DFT (PBEsol) run on Cd2S3TeZn2 (Cm) finished: Hill-averaged shear modulus GH = 22.22 GPa, Hill-averaged Young's modulus = 59.42 GPa, isotropic Poisson ratio (VRH) = 0.337, longitudinal sound speed in the polycrystalline material = 4.233 km/s, aggregate shear-wave velocity VS = 2.100 km/s
optB88-vdW run on PtS5Se5Ti4 (P3m1) finished: near-Fermi-level density of states (DOS, window half-width ≈ 0.4 eV) = 0.344 states/eV per atom